When an extra Ti atom in amorphous Al2O3 (charge +2, mean over cells' lowest sites) is calculated with r2SCAN (remark: a learned potential made the glass), the Bader charge of Ti is 1.56 e and the net spin moment is 2 μB.

We ran ωB97X-D3(BJ) on the reactant complex of the gas-phase ligand exchange Hf(N(CH3)2)4 + SiCl4 → Hf(N(CH3)2)3Cl + SiCl3N(CH3)2 (calculated as a singlet) and found that its Si-N distance (bond that the reaction forms) is 1.88 Å and its Si-N Mayer bond order (bond that the reaction forms) is 0.88.

We ran DD-RSH-CAM on Zr replacing Nb (Zr_Nb) in ζ-niobium(V) oxide (remark: a charge may not be stable; this method missed its lab check on levels) and found that its classical barrier to nonradiative capture (electron capture at charge 0) is 0.33 eV.

We ran optB88-vdW//rev-vdW-DF2 on the surface reaction Ti(CH₃)Cl₃(ad) → Ti(CH₂)Cl₃(ad) + H(ad) on the Si termination of C54-TiSi₂(111) in the presence of 5.9 preadsorbed I atoms per nm² (slab area 1.36 × 10⁻¹⁴ cm² per cell) (remark: the same calculation in rev-vdW-DF2 missed its lab check on clean surfaces' barriers; an adsorbed state may be short-lived; the layer has a lower arrangement that the search missed; the surface itself rearranges) and found that its activation barrier from the adsorbed reactant is 1.94 eV.

When an ordered monolayer of the sulfonic acid C6H6O3S (R-SO3H → RSO3* + ½ H2, R = phenyl) on unmodified silver (111) (coverage 3.97 molecules nm⁻², 2 per surface cell) is calculated with optB88-vdW on rev-vdW-DF2 geometries (remark: this kind of calculation missed its lab check; such changes were mostly too negative; noisy by about 0.05 eV), the change in work function on coating is -1.10 eV.

When cation-codoped polar orthorhombic HfO₂ containing Y (6.25% of cation sites) and Mo (3.12% of cation sites) (unstressed, one Hf₂₉Y₂MoO₆₄ SQS, uniform polarization inversion, SA-type oxygen displacement across the cation planes, Pbcm structure on the path) is calculated with PBEsol (remark: not checked against measurements), the switching barrier is 160.5 meV per formula unit, the energy of the reversed state relative to the start, with the dopants left in place is 1.5 meV per formula unit and the spontaneous polarization (half the charge switched along c) is 67.8 μC/cm².

We ran r2SCAN on a Ga atom (bonded to 6 O; 2.71 Å from the defect) at interstitial H (charge +1; as a hydroxyl; nearest metals Ga at 2.3 Å, Ga at 2.4 Å, Ga at 2.7 Å, Ga at 2.7 Å and Ga at 3.0 Å) in a-Ga₂O₃ (remark: not checked against measurements; a learned potential made the glass; without the cell's charged background, about 0.2 eV higher per unit of positive charge; with the core hole its sign may differ) and found that its initial-state Ga 1s binding-energy shift (relative to its element's mean in the defect-free film) is 0.10 eV and its initial-state Ga 1s binding-energy shift (relative to the same atom without the defect) is 0.45 eV.

When an Ir atom inserted into amorphous LaAlO₃ (average of the lowest-energy sites of the cells) is calculated with r2SCAN (remark: not checked against measurements; a learned potential made the glass), the transition level above valence band (+3/+2) is 1.09 eV, the transition level above valence band (+2/+1) is 1.73 eV and the transition level above valence band (+1/-1) is 2.47 eV.

We ran HSE06 on an O atom (bonded to 2 Si at 1.62 Å with an angle of 141°; 2.0 Å from the defect's centre; 1.8 Å into the amorphous SiO2 from the interface) at a Si dangling bond (backed by two O and one Si) with added F (charge 0; 1.7 Å into the amorphous SiO2 from the interface) in a stack of SiO₂/Si₀.₇₅Ge₀.₂₅(110) stack with the Si₀.₇₅Ge₀.₂₅ coherently strained to silicon (remark: one small model of the interface) and found that its intrinsic-atomic-orbital (IAO) charge of O (ground state) is -0.91 e.

We ran r²SCAN molecular dynamics on one impact of a neutral 35 eV Ar atom on adsorbate-free TiN(100) (incidence angle 0°, b = 1.08 Å from the topmost N and b = 1.12 Å from Ti 0.2 Å below the top, T_slab = 0 K, depth below the uppermost host atom, negative above) (remark: one trajectory, not a mean) and found that its kinetic energy of the projectile (at 1 fs) is 35.03 eV, its kinetic energy of the projectile (at 6 fs) is 35.01 eV, its kinetic energy of the projectile (at 11 fs) is 34.80 eV, its kinetic energy of the projectile (at 16 fs) is 33.22 eV, its kinetic energy of the projectile (at 21.4 fs) is 25.59 eV and its kinetic energy of the projectile (at 26.6 fs) is 11.77 eV.

When the reaction Si-O + NH3 → Si-NH2 + H-O of one molecule with one Si-O bond in ZrSiO₄ (amorphous) (scission of a representative 1.64 Å bond, with 4 O around the attacked silicon and 2 Si subtending 120° at the leaving oxygen) is calculated with PBE0-D3(BJ) on r²SCAN+rVV10 geometries (remark: a learned potential made the glass), the calculated gap of the cell at Γ (before the molecule comes) is 6.26 eV, the calculated gap of the cell at Γ (with the molecule beside it, before it reacts) is 6.11 eV and the calculated gap of the cell at Γ (in the product) is 5.86 eV.

We ran r²SCAN+rVV10 on the etch step (*Ge)SiHF2 → *GeF + SiHF(g) (SiHF leaving) on H-terminated Ge(111) (one H per surface Ge atom) (simulation box with 1.25 nm² in-plane area) (remark: its k-points omit Γ, so the gap may be too wide) and found that its highest occupied level of the slab (before the step, relative to vacuum) is -4.90 eV, its lowest unoccupied level of the slab (before the step, relative to vacuum) is -3.41 eV, its highest occupied level of the slab (after the step, with any gaseous product gone, relative to vacuum) is -4.99 eV and its lowest unoccupied level of the slab (after the step, with any gaseous product gone, relative to vacuum) is -3.51 eV.

When the gas-phase dissociative ionization e⁻ + SeCl(NEt2) → SeCl + NEt2⁺ (rearranged) + 2 e⁻ is calculated with PBE0-D3(BJ)//ωB97X-D3(BJ) (remark: not checked against measurements), the thermochemical threshold energy at 0 K is 7.43 eV.

When adsorbed WCl₅ on rutile SnO₂(110) after fluorination to 4.7 terminal plus 4.7 bridging F per nm² (intact molecule, surface coverage 0.78 nm^-2) is calculated with r²SCAN+rVV10 (remark: a self-trapped state could be lower; the gap nearly closes, so it's sensitive to the cell and method), the nonlocal dispersion term of the adsorption energy is -0.48 eV, the zero-point energy change on adsorption is 0.04 eV and the highest harmonic wavenumber of the adsorbate is 445 cm-1.

When Si replacing Hf neighboring La replacing Hf (Si_Hf–La_Hf) in ordered Hf₀.₅Zr₀.₅O₂ [No. 7] (polar orthorhombic phase, Hf and Zr in alternate (001) planes, charge 0, spin 1/2, about C1 symmetry, nucleus: O with 2 Hf at 2.07 to 2.12 Å and 1 Zr at 2.14 Å, 2.55 Å from the atom with the most spin) is calculated with DD-PBE0 on HSE06 geometries (remark: a lower, rearranged state exists), the isotropic ¹⁷O hyperfine coupling a is -9.19 MHz, the axial ¹⁷O hyperfine coupling b (A∥ = a + 2b) is -9.30 MHz, the quadrupole coupling eQVzz/h of ¹⁷O is 1.51 MHz and the net spin on the atom (in its Voronoi cell) is 0.053 electrons.

We ran harmonic transition-state theory on r²SCAN+rVV10//rev-vdW-DF2 on the reaction AlHI* → AlH* + I* on Al/Ir-terminated IrAl(110) (remark: the same calculation in rev-vdW-DF2 missed its lab check on barriers) and found that its log10 of the backward rate constant in s⁻¹ (300 °C, per site at unit coverages) is 7.7.

When an O vacancy near the interface of amorphous ZrO2 on amorphous Al2O3 (1.8 Å into the amorphous ZrO2 from interface 1) is calculated with TASK (remark: one site in one model; shallow levels aren't counted; a lower structure may be missing), the stable charge with the Fermi level at the VBM of amorphous ZrO2 is 2 e and the stable charge with the Fermi level at the CBM of amorphous ZrO2 is 0.00 e.

When Si on As's site next to a vacancy of Ga in zinc-blende GaAs [F-43m] (charge -1, spin 1/2, about Cs symmetry, nucleus: As with 3 Ga at 2.46 Å, with the most spin) is calculated with DD-PBE0 on HSE06 geometries (remark: this charge is never the stable one), the quadrupole coupling eQVzz/h of ⁷⁵As is 105 MHz and the net spin on the atom (in its Voronoi cell) is 0.512 electrons.

When thermal ALD of HfSi with HfF₄ precursor followed by Si₃H₈ co-reactant on HfSi(210) (Si termination, cell with b < c < a) (doses: 10 Pa for 2 s then 100 Pa for 10 s, with 5 s purges) is calculated with a mean-field microkinetic model on RPBE//rev-vdW-DF2 (worse than guessing on published processes) (remark: this model missed its lab check; some by-products' volatility is assumed; no growth of HfSi; that may be false, as this functional puts deposition too far uphill), the net Hf growth per cycle (100 °C) is 0.00 atoms/nm², the net Si growth per cycle (100 °C) is 0.00 atoms/nm², the net Hf growth per cycle (200 °C) is 0.00 atoms/nm², the net Si growth per cycle (200 °C) is 0.00 atoms/nm², the net Hf growth per cycle (300 °C) is 0.00 atoms/nm² and the net Si growth per cycle (300 °C) is 0.00 atoms/nm².

When V_O with added H near the a-Al₂O₃/a-SiO₂ interface (a-Al₂O₃ side of interface 1, d = 2.1 Å) is calculated with HSE06 (remark: one site in one model; a metastable level; the defect moves or rebonds away from this site; includes a wider rearrangement of the stack; this method missed its lab check), the transition level above valence band of amorphous Al2O3 (0/-1) is 3.58 eV.

When a surface Al atom (bonded to 3 O, and to N of the adsorbate; 0.2 Å below the adsorbate-free surface's top heavy atom) beside intact adsorbed aniline on bare a-Al₂O₃ surface (areal coverage of 0.90 per square nanometer) is calculated with r²SCAN on r²SCAN+rVV10 geometries (remark: one small patch, and a learned potential made the glass), the Bader charge of Al (ground state) is 2.46 e and the Bader charge of Al (with the core hole, counting its charge) is 2.90 e.

When a neutral S atom on Si's site in H-covered Si(001)-2×1, strained by −1.5% in its plane (2.29 nm² cell) is calculated with HSE06-D3(BJ)//r²SCAN+rVV10 (remark: r2SCAN+rVV10 missed its lab check; its electronic state is in doubt; the dopant has lost some of that site's bonds), the segregation energy from the ninth atomic layer to the second atomic layer (negative if favourable) is -0.33 eV.

When a Si dangling bond (backed by three Si, a centre of the Pb family) with N in place of the Si near the interface of Si2N2O on Si(001) (0.9 Å into the Si from interface 1) is calculated with r2SCAN (remark: one site in one model; one charge is only metastable; the same calculation in HSE06 missed its lab check), the transition level above valence band of Si (-1/-2) is 0.92 eV.

When Ga-on-As substitution close to the Al₂O₃/In₀.₅Ga₀.₅As(110) heterointerface (IF 1, upper (110) In₀.₅Ga₀.₅As face against Al₂O₃, depth 5.1 Å in In₀.₅Ga₀.₅As, NN: 2 Ga, 2 In) is calculated with HSE06 (remark: one site in one model), the net spin moment (charge state 0) is 0.00 μB, the length of the Ga atom's shortest bond, to Ga (charge state 0) is 2.413 Å and the intrinsic atomic orbital (IAO) charge of the Ga atom (charge state 0) is -0.19 e.